1. Mg-Pt-Au compound MgPtAu4 [Cmmm]: r2SCAN meta-GGA shear modulus 37 GPa, Young's modulus 104 GPa
2. SiP2 [Pmc2_1]: r2SCAN+rVV10 shear modulus 19 GPa, Young's modulus 46 GPa